Calculated properties

| Crystal | Space group | Theory | μe (AMSET, 600 K) [cm² V⁻¹ s⁻¹] | Maximum n-type power factor at 600 K (AMSET) [μW/(cm K²)] | n-type Seebeck coefficient S (10¹⁹ cm⁻³, 600 K, AMSET) [μV/K] | ZT at optimal n-type doping (T = 600 K, assumed κL) | Electron drift mobility along the second-best axis at T = 600 K from AMSET [cm² V⁻¹ s⁻¹] | Polar optical phonon scattering rate of electrons in the pure crystal at 600 K [per ps] |
|---|---|---|---|---|---|---|---|---|
| hexagonal gallium(II) telluride | P63/mmc, no. 194 | AMSET without the carriers' screening of phonons (r2SCAN's bands fitted to HSE06's, with spin-orbit coupling) | 154 | 28.5 | -320 | 1.00 | 156 | 38.9 |